Calculated properties

## ordered Fe$_2$As$_{0.5}$P$_{0.5}$ (space group P4mm), biaxial ε$_∥$ = -1.2%, (001) plane
GGA-PBEsol results
lattice constant a: 3.449 Å
lattice constant c: 5.741 Å
density: 8.007 g/cm³
mean distance to the nearest neighbour: 2.244 Å
shortest distance from Fe to its first shell of neighbours: 2.209 Å
longest distance from Fe to its first shell of neighbours: 2.723 Å